First-principles data

We ran r2SCAN+rVV10 on an α-In2Se3-structured In2S3 single layer (at +2% biaxial strain, in a form with sixfold metals and the middle anion moved along a lattice vector, on the polar form's lattice) (remark: not checked against measurements) and found that its energy relative to the polar form is 31.67 meV per 5-atom cell.
We ran DD-PBE0 on H_i defect in amorphous In-Zn oxide, cation ratio In:Zn = 1:5 (150-atom sample no. 4, Fermi level at the conduction band minimum, against ½H2) (remark: a learned potential made the glass; not checked against measurements) and found that its formation energy at the most stable site in charge state +1 is -0.82 eV and its formation energy at the most stable site in charge state -1 (hydride only at charge -1) is 0.35 eV.
We ran DFT (r2SCAN) on an O vacancy in amorphous Ga-Zn oxide (Ga:Zn = 1:2) (mean over O sites bonded to 2 Ga + 1 Zn) (remark: a learned potential made the glass; not checked against measurements) and found that its E − ⟨E⟩ over O sites at q = +2 is 0.42 eV.
We ran B2GP-PLYP-D3(BJ)//ωB97X-D3(BJ) on gaseous Se(tBu)Cl (name: (tert-butyl)chloroselenium) (remark: not checked against measurements; spin-contaminated) and found that its VDE (anion) is 2.91 eV.
When the reaction Si-O + NH3 → Si-NH2 + H-O of one molecule with one Si-O bond in phosphosilicate glass with one P to eight Si (modelled as Si32P4O74) (at one 1.61 Å bond picked as typical, with the attacked Si bonded to 4 O, and the leaving O to 2 Si at an angle of 156° to the bond, in the product) is calculated with r2SCAN+rVV10 (remark: the glass is a bond-switching model; other bonds change too; the attacked bond doesn't fully break), the Bader charge on Si at the site of attack is 3.25 e, the atoms-in-molecules (AIM) net charge of the leaving oxygen is -1.52 e, the QTAIM charge of the molecule's N atom is -1.70 e and the q_Bader(transferred H) is 0.69 e.
We ran DFT (r2SCAN) on a chlorine atom occupying an oxygen lattice site in c-indium sesquioxide and found that its net atomic charge of Cl from Bader analysis, defect charge state +1 is -0.64 e.
We ran r2SCAN-D4//ωB97X-D3(BJ) on the gas-phase dissociative ionization e⁻ + SeO2Cl → SeOCl⁺ + O + 2 e⁻ (remark: not checked against measurements) and found that its thermochemical onset at 0 K is 12.22 eV.
We ran r2SCAN+rVV10 on the polar Pca2₁ phase of ZrO2 with 3.12 cat.% Ca and compensating vacancies on 1.56% of O sites ((111) film at -2% biaxial strain, one quasi-random Zr31CaO63 cell, uniform polarization reversal with oxygen crossing the cation planes, through Pbcm) (remark: this method missed its lab check; real films switch at far lower fields) and found that its homogeneous-switching coercive field from the path's steepest slope, forward is 13.3 MV/cm and its ideal coercive field from the steepest point of the switching energy profile, backward is 14.3 MV/cm.
When the surface dissociation step H2(ad) → 2 H(ad) on ruthenium(10-15) with a pre-existing oxygen coverage of 11.8 atoms per nm² (1.35 nm² cell) is calculated with harmonic transition-state theory on optB88-vdW//rev-vdW-DF2 (remark: the same calculation in rev-vdW-DF2 missed its lab check on clean surfaces' barriers; the search may have missed a lower arrangement of the layer; no saddle, and the path may rise further), the log10 of the forward rate constant in s⁻¹ at 200 °C is 10.5, the log10 of the forward rate constant in s⁻¹ at 300 °C is 10.9, the log10 of the forward rate constant in s⁻¹ at 400 °C is 11.2, the log10 kb (s⁻¹ per site, unit coverages) at 300 °C is 13.1 and the log10 of the reactive sticking coefficient at 300 °C, neglecting site blocking by the layer is -2.3.
We ran r2SCAN+rVV10 on an N atom (in C10H24MoN3; bonded to C and Mo; one of 2 alike) of the adsorbed product of the step N-H* + Mo(NtBu)2(NMe2)2 → N-Mo(NtBu)2(NMe2)* + HNMe2 on β-Si3N4(0001) surface with 6.0 NH2 and 6.0 NH groups per nm² (coverage 0.67 per nm²) (remark: the product may have lower forms) and found that its N–C bond length is 1.44 Å, its N–Mo bond length is 1.75 Å and its height above the topmost non-hydrogen atom of the adsorbate-free surface is 2.9 Å.
We ran HSE06 on r2SCAN geometries on H-free amorphous silicon oxycarbide (9% C) with one extra Ru atom (Fermi level at mid-gap) (remark: not checked against measurements; the glass is a bond-switching model) and found that its energetically favoured charge state is 0.00 e.
We ran PBEsol on HSE06 geometries on C on O's site next to interstitial H in monoclinic ZrO2 (P21/c) (charge 0, spin 1/2, on the O site with 3 Zr at a mean 2.09 Å, about C1 symmetry, nucleus: O with 4 Zr at 2.16 to 2.27 Å, 2.88 Å from the atom with the most spin) (remark: this charge is never the stable one) and found that its ¹⁷O isotropic hyperfine coupling constant is -9.97 MHz, its uniaxial hyperfine constant b of the oxygen-17 nucleus (A∥ = a + 2b) is -4.67 MHz, its electric quadrupole interaction constant eQV_zz/h of O-17 is -0.75 MHz and its net spin within the atom's Voronoi cell is 0.034 electrons.